Q: What does r2SCAN-D4//ωB97X-D3(BJ) give for the gas-phase dissociative electron attachment e⁻ + ZnMeI → ZnMe⁻ + I (remark: not checked against measurements)?
A: The thermochemical threshold energy at 0 K is 2.73 eV.

Q: What does r2SCAN meta-GGA give for an O atom (bonded to 5 Zn; 3.94 Å from the defect) at interstitial H (charge -1; as a hydroxyl; nearest metals Ga at 2.4 Å, Zn at 2.5 Å, Zn at 2.5 Å, Zn at 2.6 Å and Zn at 3.0 Å) in gallium zinc oxide (amorphous, 1 Ga per 5 Zn) (remark: such values missed their lab check; a learned potential made the glass; it may ionize in a larger cell; metals trap two of the electrons, and in HSE06 such forms are almost never as stable as charge +1; includes a lasting rearrangement of the glass)?
A: The quadrupole coupling C_Q of ¹⁷O is 1.68 MHz and the field-gradient asymmetry η is 0.67.

Task: estimate the B2GP-PLYP-D3(BJ)//ωB97X-D3(BJ) result for the gas-phase dissociative ionization e⁻ + GaCl2(NHtBu) → GaCl2⁺ + NHtBu + 2 e⁻ (remark: not checked against measurements).
Answer: thermochemical threshold energy at 0 K 11.65 eV

Q: What does a collision-limit estimate on r2SCAN-D4//PBE0-D3(BJ) give for the gas-phase reaction BH2(NMe2) → BH2 + NMe2 (remark: not checked against measurements)?
A: The log10 of an upper bound on the high-pressure rate constant in s⁻¹ (200 °C) is -38.1, the log10 of an upper bound on the high-pressure rate constant in s⁻¹ (300 °C) is -28.1 and the log10 of an upper bound on the high-pressure rate constant in s⁻¹ (400 °C) is -21.0.

Q: What does CCSD(T)//ωB97X-D3(BJ) give for the gas-phase dissociative electron attachment e⁻ + Ru(Me-amd) → Ru + Me-amd⁻ (Me-amd: N,N'-dimethylacetamidinato) (remark: not checked against measurements; a ground state's spin is unsure; an atom's spin-orbit lowering may be too small)?
A: The thermochemical threshold energy at 0 K is 1.15 eV.

Task: estimate the r2SCAN on r2SCAN+rVV10 geometries result for a Si atom (bonded to C and 3 Cl) of intact adsorbed Si(nPr)Cl3 on Ru(0001)-p(2×2)-O (θ = 1/4, hcp sites) (coverage 0.99 per nm²) (remark: at best metastable, as a reacted form is lower).
Answer: Bader charge of Si (ground state) 2.81 e, Bader charge of Si (with the core hole, counting its charge) 1.87 e and adsorbate's gain of Bader electrons with the core hole (which overstates the charge transfer) 0.62

Q: What does r2SCAN+rVV10 give for the reaction In(NH3)2* + 3 F* → In vacancy + InF3(NH3)2(g) at a top In atom (originally bonded to 3 O and 3 F) on fluorinated In2O3(111) surface of the bixbyite phase at a F coverage of 3.4 nm⁻² (1.78 nm² cell) (remark: not checked against measurements; a state may be metastable)?
A: The desorption energy of the etch product is 3.54 eV.

Task: estimate the LDA on PBEsol geometries result for randomly distributed B interstitials in Ir (space group Fm-3m, cubic) (12.0 per 100 lattice sites).
Answer: density of states at the Fermi level 0.99 states/(eV atom)

Q: What does HSE06 hybrid DFT give for interstitial H in amorphous In-Ga-Zn oxide (In:Ga:Zn = 4:1:1) (174-atom sample no. 3) (remark: a learned potential made the glass; the activation energy is too high, to judge by measurements)?
A: The long-range migration barrier from the deepest site (charge +1) is 1.34 eV.

Q: What does r2SCAN meta-GGA give for an O vacancy near the interface of Hf0.5Zr0.5O2 on SiO2 on Si(001) (2.2 Å into the amorphous SiO2 from interface 1, the upper (001) face of Si against SiO2, at a site bonded to 2 Si) (remark: one site in one model; shallow levels aren't counted)?
A: The stable charge across the gap of Si is 0.00 e.

Q: What does r2SCAN+rVV10 give for C2H5 adsorbed on the α-cristobalite SiO2 (101) surface (4.9 single silanols nm⁻²) (coverage 0.61 per nm², intact)?
A: The shortest nonbonded distance from adsorbate C to surface H is 2.09 Å, the largest change in C-H bond length on adsorption is 0.003 Å and the largest change in C-C bond length on adsorption is 0.001 Å.

Q: What does ωB97X-D3(BJ) give for the gas-phase ligand-exchange TS for Si(CH3)4 + Si2H6 → SiH(CH3)3 + CH3SiH2SiH3 (singlet path)?
A: The Si-C distance (breaking bond) is 2.18 Å, the Si-C Mayer bond order (breaking bond) is 0.51, the Si-H distance (breaking bond) is 1.64 Å, the Si-H Mayer bond order (breaking bond) is 0.43, the Si-H distance (forming bond) is 1.74 Å and the Si-H Mayer bond order (forming bond) is 0.39.

Task: estimate the RPBE on r2SCAN geometries result for W_Ir in IrO2 (space group P4_2/mnm, tetragonal) (rich limits set by the pure elements or spontaneous vacancies, ignoring other compounds) (remark: not checked against measurements).
Answer: solution energy (Ir-rich, W from bulk W) -3.35 eV and solution energy (O-rich, W from bulk W) -5.18 eV

Q: What does PBEsol on r2SCAN+rVV10 geometries give for the Al(111)/w-Al0.67Sc0.33N(0001)/Al(111) capacitor in short circuit (8 cation planes thick, ordered alloy with zigzag chains of the rarer cation, fcc Al strained to fit the film, abrupt single-domain model) (remark: the same calculation in HSE06 missed its lab check; an electrode reconstructed)?
A: The electron barrier (interface that the polarization points away from) is 0.74 eV, the electron barrier (interface that the polarization points toward) is 0.87 eV, the hole barrier (interface that the polarization points away from) is 2.13 eV and the hole barrier (interface that the polarization points toward) is 2.00 eV.

Q: What does rev-vdW-DF2 give for the reaction CH3CH2CH2CH3* → CH3CH2CH2CH2* + H* on Si-terminated C54-TiSi2(111)?
A: The C-H distance in the transition state (breaking bond) is 1.89 Å, the magnitude of the transition state's imaginary frequency (rigid slab) is 239 cm-1, the net Bader charge on the adsorbate in the transition state is -0.69 e and the zero-point correction to the forward barrier is -0.14 eV.

Task: estimate the r2SCAN meta-GGA result for a peroxo defect of charge +2 arising from hole self-trapping in noncrystalline In-Ga oxide (In:Ga molar ratio 1:5) (on atoms within a few Å of an O site at the top of the valence band, originally bonded to Ga at 1.81 Å, Ga at 1.98 Å, In at 2.07 Å, Fermi level at the conduction band minimum, against the perfect film) (remark: a learned potential made the glass; not checked against measurements, and a related check on crystals missed; one site in one model; the holes would rather be in the valence band).
Answer: formation energy (charge +2) 4.02 eV

Q: What does PBEsol ΔSCF on r2SCAN geometries give for the S_N–v_Al pair in w-AlN (charge -2, atom: S with 3 Al at 2.20 to 2.23 Å, part of the defect) (remark: such values missed their lab check, which had only other elements)?
A: The core-level S 2p binding-energy shift (relative to S on N's site at charge +1) is -2.13 eV.

Task: estimate the ωB97M(2)//PBE0-D3(BJ) result for the gas-phase reaction SiH3OCH(CH3)2 → CH3C(CH3)O + SiH4 (remark: not checked against measurements).
Answer: reaction enthalpy at 298 K 130.8 kJ/mol

Q: What does r2SCAN-D4//ωB97X-D3(BJ) give for the gas-phase dissociative electron attachment e⁻ + SnEtCl → SnCl⁻ + C2H5 (remark: not checked against measurements)?
A: The thermochemical threshold energy at 0 K is 0.49 eV.

Task: estimate the transition-state theory on r2SCAN+rVV10 result for bis(cyclopentadienyl)ruthenium adsorbed on a full inhibitor layer of butanethiol (bound by BuSH → C4H9S* + ½ H2; 5.6 per nm²), less one molecule per cell, on clean (100)-oriented TiN surface (1.78 nm² cell) (remark: not checked against measurements; the reference layer relaxed to a lower form; with estimated vibrations).
Answer: Arrhenius activation energy of molecular desorption (250 °C) 0.42 eV, log10 of the prefactor of molecular desorption in s⁻¹ (250 °C) 16.3, log10 of the rate constant of molecular desorption in s⁻¹ (150 °C) 11.2, log10 of the rate constant of molecular desorption in s⁻¹ (250 °C) 12.2 and log10 of the rate constant of molecular desorption in s⁻¹ (350 °C) 12.9

Task: estimate the r2SCAN+rVV10 result for one W atom on free-standing pristine graphene, at 4% biaxial tension (where it lands) (remark: this method missed its lab check).
Answer: distance from the sheet's mid-plane 2.25 Å

Task: estimate the binary-encounter-Bethe (BEB) theory on Hartree-Fock orbitals with an ωB97M-V threshold result for gaseous CF2ClBr (name: bromochlorodifluoromethane) (remark: not checked against measurements).
Answer: peak total electron-impact ionization cross section 9.53 Å² and electron energy at the peak of the ionization cross section 84 eV

Q: What does transition-state theory on HSE06-D3(BJ)//r2SCAN+rVV10 give for the reaction Ge-H* + Ge2H6 → Ge-GeH2(GeH3)* + H2 on H-capped germanium (100)-(2×1) surface, one H on each atom of the dimers (1.28 nm² cell, gas at 10 Pa) (remark: r2SCAN+rVV10 missed its lab check on sticking probabilities; a lower path may exist)?
A: The log10 of the net rate per site in s⁻¹, ignoring competing reactions (150 °C) is -14.2, the log10 of the net rate per site in s⁻¹, ignoring competing reactions (250 °C) is -11.4, the log10 of the net rate per site in s⁻¹, ignoring competing reactions (350 °C) is -9.5 and the log10 of the net rate per site in s⁻¹, ignoring competing reactions (450 °C) is -8.1.

Q: What does r2SCAN meta-GGA give for N on O's site in amorphous InGaZnO4 (cooled at 270 K/ps) (at an O site originally bonded to Ga at 1.87 Å, Ga at 1.92 Å, In at 2.18 Å, Zn at 2.22 Å, Fermi level at the conduction band minimum, against ½N2 and ½O2) (remark: a learned potential made the glass; not checked against measurements, and a related check on crystals missed; a single hole may be bound too weakly; one site in one model; may include the glass's own relaxation)?
A: The formation energy (charge 0) is 4.72 eV.